Simulation summary

## hexagonal CoAuS₂ (cobalt gold sulfide) in P6₃/mmc
HSE06 + spin-orbit coupling results
undoped Seebeck coefficient at 600 K: -137 uV/K
undoped Seebeck coefficient at 900 K: -127 uV/K